r2SCAN+rVV10//rev-vdW-DF2 run on CH3I* dissociation to CH3* + I* on the NiAl(110) surface exposing both Al and Ni (remark: the same calculation in rev-vdW-DF2 missed its lab check) finished: Ea from the adsorbed reactant = 0.30 eV, transition-state level on the energy profile, with the gas-phase reactant as zero = -0.28 eV
r2SCAN run on monoclinic hafnium dioxide (space group P2_1/c), F interstitial (F(i)), net magnetization 1 μB (q = 0), 0 μB (q = -1), metastable geometry for q = 0 (remark: this method missed its lab check) finished: transition level ε(1-/0) measured from the VBM = 0.58 eV, transition level ε(1-/0) measured down from the CBM = 4.01 eV